CaAg2CuF8 (I-4) was studied in PBEsol, where its average volume per atom equals 12.6 Å^3/atom. CSi5 (C222) was studied in r2SCAN, where its average volume per atom equals 16.3 Å^3/atom. Within PBEsol, chalcopyrite MgGeAs2 (at 0.5 GPa) is found to have an elastic stiffness c33 of 68.64 GPa, an elastic stiffness c44 of 36.35 GPa, a ν_H of 0.317, a polycrystalline P-wave velocity of 4.688 km s⁻¹, a transverse sound velocity v_t of the polycrystalline aggregate of 2.425 km s⁻¹ and a θ_D from the mean sound velocity of 278.5 K. Zr2IrRu3 (R-3m) (ε_biax = -0.75% in the (0001) plane) was studied in r2SCAN, where its average volume per atom equals 16.4 Å^3/atom.